Crystal & Case & Functional & Remark & Binding energy to the surface (negative if bound) [eV] \\
\hline
SiMe4 adsorbed on Si(100)-(2×1), with one NH2 and one H on each dimer, and every NH2 on the same side of the row & molecular adsorption, coverage 0.85 nm⁻² & r2SCAN+rVV10 & not checked against measurements & -0.37 \\